## reaction Mo((CH3)3CN)2(N(CH3)2)2* → Mo((CH3)3CN)2(CH3NCH2)(N(CH3)2)* + H* on Mo(111)
r2SCAN+rVV10//rev-vdW-DF2 results
remark: the same calculation in rev-vdW-DF2 missed its lab check
intrinsic activation energy of the surface step, from the adsorbed reactant: 0.13 eV
ETS relative to the gas-phase reactant: -5.46 eV

## the reaction CH3CHO* → CH2CHO* + H* on Ru(0001)
optB88-vdW//rev-vdW-DF2 results
remark: the same calculation in rev-vdW-DF2 missed its lab check
intrinsic activation energy of the surface step, from the adsorbed reactant: 0.39 eV
ETS relative to the gas-phase reactant: -0.83 eV